Q: What does r²SCAN give for Rb2RuClBr5 (I4mm) (on the lattice of Cs2RuClBr5) (remark: without LO-TO splitting)?
A: The top zone-centre optical mode is 304 1/cm.

Q: What does DFT-LDA give for Ag9Cu (P4/mmm) (remark: doubtful: it includes the strain energy of another functional's geometry)?
A: The ΔH_f is 0.05 eV per atom.

Task: estimate the EAM (force field) result for FePd5 (P-62m).
Answer: elastic stiffness coefficient c44 39.67 GPa, Hill-averaged Poisson ratio 0.376, longitudinal sound speed in the polycrystalline material 4.819 km s⁻¹, transverse sound velocity v_t of the polycrystalline aggregate 2.148 km s⁻¹ and θ_D from elastic constants 297.1 K

Task: estimate the r²SCAN result for AgTeF6 (Fm-3m) (+2.4% biaxial strain in the (111) plane, other dimensions held).
Answer: lowest q = 0 optical phonon frequency ν_opt (minus sign if imaginary) 54.89 1/cm